{"formula": "MgTe/CdSe₁₋ₓTeₓ (x = 0.5) heterojunction, pseudomorphic on CdTe(001)", "xc": "HSE06 + spin-orbit coupling", "electron barrier from the first layer into the second [eV]": -1.422, "hole barrier from the first layer into the second [eV]": -0.435, "computed first layer's gap [eV]": 2.935, "computed second layer's gap [eV]": 1.078}
{"formula": "P-6m2 InSe(0001) on C2/m Gd3BiO3(20-1)", "xc": "r²SCAN+rVV10", "work of separation [J/m²]": 0.98, "shortest distance across [Å]": 2.67, "interface dipole [eV]": 0.61}
{"formula": "a-Sm₀.₆Ga₀.₄O₁.₅–4H-SiC interface", "xc": "r²SCAN with hybrid band edges", "remark": "a learned potential made the glass; this method failed a lab check: barrier for electrons; 4f levels left out", "electron barrier [eV]": -0.305}
{"formula": "cubic TaIr₃(111)/rhombohedral Al₂O₃(0001) junction", "xc": "r²SCAN+rVV10", "shortest distance across [Å]": 2.34, "interface dipole [eV]": 1.95}